Q: What does ωB97M-V//ωB97X-D3(BJ) give for dissociative electron capture by gaseous MoOFCl to give MoFCl + O⁻ (remark: not checked against measurements)?
A: The thermochemical threshold E_th(0 K) is 5.12 eV.